First-principles data

PBEsol on HSE06 geometries predicts that Sc(Mg)-Ga(Mg) in MgO (magnesium monoxide) (Fm-3m) (charge +1, spin 1/2, about C2v symmetry, nucleus: Mg with 6 O at 2.08 to 2.11 Å, 4.13 Å from the atom with the most spin, mean of 2 alike) (remark: this charge is never the stable one; the isotropic part lacks core polarization) has a ²⁵Mg Fermi contact term a_iso of -6.29 MHz and a b(²⁵Mg) = (A∥ − a)/2 of -0.23 MHz.